Simulation summary

Calculations on titanium at the germanium position (site 1 of 2) in Ge1 S2 in #43 (1 in 12) with LDA (remark: doubtful: it includes the strain energy of another functional's geometry) yield a substitution energy of -2.23 eV.

Calculations on indium at the iridium position in L12 NbIr3 (1 in 24) with PET-MAD-S 1.6 (machine-learned potential) yield a substitution energy of 1.46 eV.

Calculations on bismuth at the tellurium position (site 5 of 5) in Se5 Sn1 Te5 Zr4 in #156 (1 in 15) with PET-OMAD-S (machine-learned potential) (remark: doubtful: it includes the strain energy of another functional's geometry) yield a substitution energy of 1.59 eV.

Calculations on silver at the tin position (3-fold site) in tin oxide Sn3O4 in #14 (1 in 12) with r2SCAN (remark: doubtful: it includes the strain energy of another functional's geometry) yield a substitution energy of 3.57 eV.

Calculations on Zn substituting for Mg in Mg2C3 in C2/m (1 in 24) with LDA (remark: doubtful: it includes the strain energy of another functional's geometry) yield a substitution energy of 1.64 eV.

Calculations on germanium at the copper position (4-fold site) in paramelaconite (Cu4O3) (1 in 16) with r2SCAN yield a substitution energy of -0.31 eV.

With WC, we obtain for vanadium at the titanium position in Ti-Cr-Ga compound Ti4CrGa3 in #139 (1 in 16) (remark: doubtful: it includes the strain energy of another functional's geometry) a substitution energy of 0.73 eV.

With PBEsol, we obtain for tantalum at the titanium position in C4 Hf2 Si1 Ti1 in #156 (1 in 4) a substitution energy of 0.21 eV.

With PET-OMAD-S (machine-learned potential), we obtain for antimony at the zinc position (site 3 of 7) in Mg1 S7 Te1 Zn7 in #1 (1 in 14) a substitution energy of 2.52 eV.

With r2SCAN, we obtain for hafnium at the niobium position (16-fold site) in Be-Nb compound Be3Nb in #166 (1 in 12) a substitution energy of 0.47 eV.

With r2SCAN+D3(BJ), we obtain for niobium at the magnesium position in magnesium vanadium oxide MgV2O4 in #141 (1 in 4) (remark: not the ground state; doubtful: the cell's symmetry or starting geometry may have kept it from a lower structure) a substitution energy of 2.94 eV.

Calculations on scandium at the tantalum position in C4 Si3 Ta1 in #38 (1 in 4) with MACE-MPA-0 (machine-learned potential) yield a substitution energy of -0.91 eV.

Calculations on palladium at the aluminum position in MoSi2-type Au2Al (1 in 9) with MACE-MPA-0 (machine-learned potential) yield a substitution energy of 0.44 eV.

With r2SCAN, we obtain for zinc at the cobalt position in Ta-Co-Al compound TaCo2Al in #225 (1 in 16) a substitution energy of 1.40 eV.

Calculations on Pd substituting for Ni (site 5 of 5) in Mn4Fe3Ni5 in Cm (1 in 15) with r2SCAN+rVV10 (remark: not the ground state; doubtful: it includes the strain energy of another functional's geometry) yield a substitution energy of -0.01 eV.

With PBEsol, we obtain for tin at the silicon position in beryllium hafnium silicide BeHfSi in #194 (1 in 24) a substitution energy of 1.93 eV.

With PET-OMAD-S (machine-learned potential), we obtain for Cd substituting for Mg in MgPt5As in P4/mmm (1 in 4) a substitution energy of 1.64 eV.

Calculations on aluminum at the indium position in Hf-Pd-In compound Hf2Pd3In in #164 (1 in 6) with PET-OMAD-S (machine-learned potential) yield a substitution energy of -0.53 eV.

With PBEsol, we obtain for mercury at the aluminum position (site 1 of 3) in indium gallium aluminum arsenide InGa4Al3As8 in #6 (1 in 6) a substitution energy of 1.67 eV.

With SevenNet-0 (machine-learned potential), we obtain for Zn substituting for Mn in CrMnAs in P4/nmm (1 in 8) (remark: doubtful) a substitution energy of 0.42 eV.

Calculations on gold at the titanium position in half-Heusler TiPtGe in #216 (1 in 8) with LDA (remark: doubtful: it includes the strain energy of another functional's geometry) yield a substitution energy of 4.15 eV.

Calculations on Cd substituting for In (6-fold site) in NiIn3 in P42/mnm (1 in 24) with r2SCAN+SOC (remark: doubtful: it includes the strain energy of another functional's geometry) yield a substitution energy of -0.10 eV.

With r2SCAN+rVV10, we obtain for cobalt at the platinum position (4-fold site) in calcium titanium platinum silicide Ca2TiPt3Si4 in #21 (1 in 9) a substitution energy of 2.17 eV.

Calculations on tin at the arsenic position in Al1 As2 In3 P2 in #35 (1 in 8) with PET-MAD-S 1.6 (machine-learned potential) yield a substitution energy of 1.93 eV.

Calculations on tantalum at the vanadium position in Ge1 Si5 V1 W2 in #107 (1 in 4) with PET-OMat-S (machine-learned potential) yield a substitution energy of 0.09 eV.

Calculations on niobium at the titanium position in hafnium titanium arsenide Hf3TiAs4 in #156 (1 in 4) with PET-OMat-S (machine-learned potential) yield a substitution energy of 0.98 eV.

With HSE06, we obtain for aluminum at the silicon position in titanium silicide Ti5Si3 in #193 (1 in 18) a substitution energy of 1.47 eV.

Calculations on Sc substituting for Pt (next to 3 Pt and 3 Te) in mitrofanovite Pt3Te4 in R-3m (1 in 12) with PBEsol yield a substitution energy of -1.01 eV.

Calculations on potassium at the barium position in Ba1 P1 Sb2 in #12 (1 in 8) with r2SCAN yield a substitution energy of 1.86 eV.

With SevenNet-l3i5 (machine-learned potential), we obtain for Ti substituting for Np in NpSi3 in P4/mmm (1 in 8) a substitution energy of 0.25 eV.

Calculations on rhenium at the tantalum position (site 2 of 2) in 6R-TaSe2 (1 in 8) with r2SCAN (remark: doubtful: it includes the strain energy of another functional's geometry) yield a substitution energy of 1.08 eV.

Calculations on Zn substituting for Ga in PdNiGa in P4/nmm (1 in 8) with r2SCAN+SOC (remark: doubtful: it includes the strain energy of another functional's geometry) yield a substitution energy of 0.82 eV.